When InAl2 [P-3m1] is calculated with PET-OMAD-S (machine-learned potential), the elastic constant C11 is 75.60 GPa, the elastic constant C12 is 48.53 GPa, the elastic constant C13 is 42.61 GPa, the elastic constant C33 is 87.94 GPa and the elastic constant C44 is -18.29 GPa.
We ran PET-MAD-S 1.6 (machine-learned potential) on Y3Ru [Pnma, No. 62] ((001) plane strained biaxially by -3%, remaining dimensions unchanged) and found that its energy relative to the unstrained cell is 19.40 meV/atom and its mean in-plane stress, positive in tension is -4.152 GPa.
When Pd5AgSn2 [Amm2] (at 5 GPa) is calculated with SevenNet-0 (machine-learned potential), the volume is 16.3 Å³/atom.
We ran PBEsol on Sr2MgWO6 [I4/m, No. 87] (-3.6% (001) biaxial strain) (remark: doubtful) and found that its electron effective mass is 1.29 m_e.
When ZrWC [P3m1, No. 156] (constrained to the TiWC lattice) is calculated with PET-OMat-S (machine-learned potential), the bulk modulus is 366 GPa.
When Au6CdZrSe6 [R3, No. 146] is calculated with MS2, the calculated band gap is 0.58 eV.
We ran SevenNet-l3i5 (machine-learned potential) on KLiTe [P4/nmm, No. 129] (+1% (001) biaxial strain) and found that its energy relative to the unstrained cell is 0.595 meV/atom and its mean in-plane stress, positive in tension is 0.311 GPa.
When Hg5Se4Te [I-4m2] is calculated with LDA, the volume is 28.2 Å³/atom.
When CaHgAs [P63/mmc, No. 194] is calculated with PBEsol, the volume is 23.5 Å³/atom.
When Ca3SnSe4 [Pmmm] is calculated with SCAN, the electron effective mass is 0.16 m_e.
When Pb3ZrNb2O9 [P4/mmm, No. 123] (-2% (001) biaxial strain) is calculated with r²SCAN, the strain normal to the (001) plane is 1.368 %.
We ran PBE on WS3 [Pm-3m] and found that its density is 4.527 g/cm³, its mean distance to the nearest neighbour is 2.342 Å, its lattice constant a is 4.683 Å and its mean distance from the S site to its 2 nearest neighbours is 2.342 Å.
We ran SevenNet-0+D3(BJ) (machine-learned potential) on Hf2ZrSe6 [P-3m1, No. 164] (+1.6% (0001) biaxial strain) (remark: without LO-TO splitting) and found that its highest zone-center phonon is 238 cm-1.
When FePtNi3 [I4mm, No. 107] is calculated with PBEsol (remark: doubtful: it includes the strain energy of another functional's geometry), the formation energy is -0.01 eV/atom.
We ran PBE on TaVS5 [Pm, No. 6] (at p = 1 GPa) and found that its longest distance from S to its first shell of neighbours is 2.852 Å and its change in volume is -2.660 %.
We ran LDA on Sc3LaC [Pm-3m, No. 221] and found that its formation energy is -0.10 eV/atom.
When RuCuAl [I4mm] is calculated with PET-OMAD-S (machine-learned potential), the formation energy is -0.18 eV/atom.
When MoSSe [P-6m2, No. 187] (-0.8% (0001) biaxial strain) is calculated with PET-MAD-S 1.6+D3(BJ) (machine-learned potential), the energy relative to the unstrained cell is 1.830 meV/atom and the mean in-plane stress, positive in tension is -1.959 GPa.
When Ga2NAs [P3m1, No. 156] is calculated with SCAN, the density of states within about 0.2 eV of the Fermi level is 0.115 states/eV per atom.
When W4S5Se3 [P3m1, No. 156] is calculated with GFN1-xTB (tight binding) (remark: doubtful), the electron effective mass is 0.87 m_e.
When Ag2I3 [R-3c, No. 167] is calculated with PBE, the lowest optical phonon at the zone centre (negative if imaginary) is 31.54 cm⁻¹.
When TaSnSe4 [P2/m, No. 10] (constrained to the TaPtSe4 lattice) is calculated with PBE+D3(BJ), the density of states within about 0.2 eV of the Fermi level is 0.387 states/eV per atom.
When InAlP2 [Ima2, No. 46] is calculated with PBEsol, the density is 3.713 g/cm³, the mean distance to the nearest neighbour is 2.410 Å, the lattice constant a is 8.016 Å, the lattice constant b is 8.019 Å and the lattice constant c is 11.34 Å.
When BaSrF4 [R-3m, No. 166] is calculated with GW (G₀W₀@PBE), the calculated band gap is 9.80 eV.